Calculated properties

Calculations on MgYSn2 (P4/mmm) with HSE06 yield a volume of 25 A^3/atom. With BLYP, we obtain for Ba2TiSnO6 (Fm-3m) a calculated energy band gap of 2.1 eV.